Calculated properties

1. monoclinic SnBa3P3 (P2_1/c): HSE06 with spin–orbit coupling intrinsic thermopower at 600 K 404 uV/K